[MACE-MPA-0 (machine-learned potential)] tetragonal Pb2C [I-4m2] (remark: doubtful: the cell is unstable against strain in DFT): c44 = 1.62 GPa, Hill-averaged Poisson ratio = 0.414
[DFT-PBEsol] rhombohedral PbCd5Te5S [R3]: c44 = 10.42 GPa, maximum phonon frequency at Γ (simulation cell) = 261.2 1/cm, mixing enthalpy with respect to R3 PbCd5S6 and R3 PbCd5Te6 = 17.34 meV atom⁻¹, Hill-averaged Poisson ratio = 0.385, speed of sound (longitudinal, polycrystalline) = 2.897 km/s, shear sound speed (polycrystalline) = 1.252 km/s
[DFT-HSE06] cubic NiAlAs [F-43m]: c44 = 62.40 GPa, Hill-averaged Poisson ratio = 0.341, speed of sound (longitudinal, polycrystalline) = 5.660 km/s, shear sound speed (polycrystalline) = 2.781 km/s, θD^el = 380.1 K
[PET-OMat-S (machine-learned potential)] trigonal Hg8SeTe7 [P3m1]: c44 = 11.02 GPa, Hill-averaged Poisson ratio = 0.327, speed of sound (longitudinal, polycrystalline) = 2.569 km/s, shear sound speed (polycrystalline) = 1.302 km/s, θD^el = 131.4 K
[PET-OMat-S (machine-learned potential)] Ti2CSb [R-3m]: c44 = 38.59 GPa, Hill-averaged Poisson ratio = 0.324, speed of sound (longitudinal, polycrystalline) = 5.543 km/s, shear sound speed (polycrystalline) = 2.832 km/s, θD^el = 380.0 K
[PET-OMat-S (machine-learned potential)] trigonal CoP2O6 [P-31m] (remark: not the ground state): c44 = 62.72 GPa, Hill-averaged Poisson ratio = 0.254, speed of sound (longitudinal, polycrystalline) = 8.408 km/s, shear sound speed (polycrystalline) = 4.829 km/s, θD^el = 768.5 K
[PET-MAD-S 1.6 (machine-learned potential)] rhombohedral MgHg4Se3Te2 [R3m]: c44 = 11.00 GPa, Hill-averaged Poisson ratio = 0.359, speed of sound (longitudinal, polycrystalline) = 2.936 km/s, shear sound speed (polycrystalline) = 1.375 km/s, θD^el = 146.0 K
[MACE-MPA-0 (machine-learned potential)] tetragonal LaHfPd2 [P4/mmm]: c44 = 21.53 GPa, Hill-averaged Poisson ratio = 0.342, speed of sound (longitudinal, polycrystalline) = 3.309 km/s, shear sound speed (polycrystalline) = 1.623 km/s, θD^el = 195.3 K
[PET-OMat-S (machine-learned potential)] trigonal Cd5HgSTe5 [P3m1]: c44 = 11.85 GPa, Hill-averaged Poisson ratio = 0.333, speed of sound (longitudinal, polycrystalline) = 3.069 km/s, shear sound speed (polycrystalline) = 1.536 km/s, θD^el = 157.3 K
[DFT-HSE06] cubic BaLu2O4 [Fd-3m]: c44 = 53.16 GPa, Hill-averaged Poisson ratio = 0.356, speed of sound (longitudinal, polycrystalline) = 4.653 km/s, shear sound speed (polycrystalline) = 2.200 km/s, θD^el = 287.7 K
[PET-OMAD-S (machine-learned potential)] tetragonal TaMo3 [P4/mmm]: c44 = 67.80 GPa, Hill-averaged Poisson ratio = 0.343, speed of sound (longitudinal, polycrystalline) = 5.341 km/s, shear sound speed (polycrystalline) = 2.614 km/s, θD^el = 348.1 K
[GAM] SrCa2NAs [P4/mmm]: c44 = 37.29 GPa, Hill-averaged Poisson ratio = 0.166, speed of sound (longitudinal, polycrystalline) = 5.441 km/s, shear sound speed (polycrystalline) = 3.443 km/s, θD^el = 388.9 K
[DFT (LDA)] cubic CaMgZnAl [F-43m]: c44 = 52.13 GPa, Hill-averaged Poisson ratio = 0.234, speed of sound (longitudinal, polycrystalline) = 5.347 km/s, shear sound speed (polycrystalline) = 3.149 km/s, θD^el = 384.6 K
[Stillinger-Weber (force field)] tetragonal CdHg4Te5 [I-4]: c44 = 18.67 GPa, Hill-averaged Poisson ratio = 0.338, speed of sound (longitudinal, polycrystalline) = 2.870 km/s, shear sound speed (polycrystalline) = 1.421 km/s, θD^el = 147.0 K
[PET-OMAD-S (machine-learned potential)] Lu2AuCuGe2 [P3m1]: c44 = 62.04 GPa, Hill-averaged Poisson ratio = 0.282, speed of sound (longitudinal, polycrystalline) = 3.859 km/s, shear sound speed (polycrystalline) = 2.128 km/s, θD^el = 267.0 K
[MACE-MPA-0 (machine-learned potential)] MgBeGe2As4 [I-4]: c44 = 36.89 GPa, Hill-averaged Poisson ratio = 0.310, speed of sound (longitudinal, polycrystalline) = 4.880 km/s, shear sound speed (polycrystalline) = 2.561 km/s, θD^el = 300.1 K
[PET-OMat-S (machine-learned potential)] trigonal CaRhPtO6 [P312]: c44 = 41.40 GPa, Hill-averaged Poisson ratio = 0.311, speed of sound (longitudinal, polycrystalline) = 4.875 km/s, shear sound speed (polycrystalline) = 2.552 km/s, θD^el = 359.6 K
[MACE-MPA-0 (machine-learned potential)] tetragonal LaCoBN [P4/nmm]: c44 = 52.67 GPa, Hill-averaged Poisson ratio = 0.308, speed of sound (longitudinal, polycrystalline) = 5.599 km/s, shear sound speed (polycrystalline) = 2.948 km/s, θD^el = 420.5 K
[MACE-MPA-0 (machine-learned potential)] CoPd3Ni4 [P4/mmm]: c44 = 113.5 GPa, Hill-averaged Poisson ratio = 0.321, speed of sound (longitudinal, polycrystalline) = 5.323 km/s, shear sound speed (polycrystalline) = 2.735 km/s, θD^el = 390.5 K
[PET-OMat-S (machine-learned potential)] Ti5Cu3 [P-4m2]: c44 = 45.06 GPa, Hill-averaged Poisson ratio = 0.290, speed of sound (longitudinal, polycrystalline) = 5.736 km/s, shear sound speed (polycrystalline) = 3.121 km/s, θD^el = 421.5 K
[PET-MAD-S 1.6 (machine-learned potential)] tetragonal GePbS4 [I-4]: c44 = 16.49 GPa, Hill-averaged Poisson ratio = 0.270, speed of sound (longitudinal, polycrystalline) = 2.723 km/s, shear sound speed (polycrystalline) = 1.529 km/s, θD^el = 167.4 K
[PET-OMAD-S (machine-learned potential)] rhombohedral In4Ga3P7 [R3m]: c44 = 29.76 GPa, Hill-averaged Poisson ratio = 0.287, empirically estimated Vickers hardness = 5.206 GPa, speed of sound (longitudinal, polycrystalline) = 5.039 km/s, shear sound speed (polycrystalline) = 2.756 km/s, θD^el = 321.1 K
[MACE-MPA-0 (machine-learned potential)] tetragonal MgPtAl5 [P4/mmm]: c44 = 39.18 GPa, Hill-averaged Poisson ratio = 0.343, speed of sound (longitudinal, polycrystalline) = 5.348 km/s, shear sound speed (polycrystalline) = 2.617 km/s, θD^el = 337.2 K
[MACE-MPA-0 (machine-learned potential)] tetragonal YScSb2O8 [I-4m2]: c44 = 46.97 GPa, maximum phonon frequency at Γ (simulation cell) = 809.9 1/cm, Hill-averaged Poisson ratio = 0.331, speed of sound (longitudinal, polycrystalline) = 6.274 km/s, shear sound speed (polycrystalline) = 3.152 km/s, θD^el = 433.9 K